Simulation summary

Formula  Space group  Case  Theory  Remark  Result
CaGaPt₂Si  I4mm, no. 107  -  rMS-RPBEl  -  V/N 18.0 A^3/atom
Ba₂Mg₂S₃Se  Pmm2, no. 25  -  DFT-PBEsol  -  static k value 14.1
PbSSeSn  P2/m, no. 10  (010) biaxial strain, ε = +1.6%  DFT-PBEsol  -  V/N 26.5 A^3/atom
FeMnNi  I4mm, no. 107  in the unit cell of FePdNi  PBEsol+SOC  -  magnetization M 2.22 μB per atom
Cu₂Ru₃W  P4/mmm, no. 123  -  DFT-HSE06  -  density of electronic states g(E) within roughly 0.2 eV on either side of the Fermi level 1.039 states/eV per atom
K3RbAg2Sb2  Pm  -  DFT-r2SCAN  without LO-TO splitting  maximum zone-center phonon frequency (no LO-TO splitting) 190 cm^-1
orthorhombic InLaO₃  -  -  DD-r²SCANH  -  calculated band gap 5.26 eV
IO₆PbSc  P312, no. 149  -  DFT-r2SCAN  -  formation energy per atom -1.59 eV/atom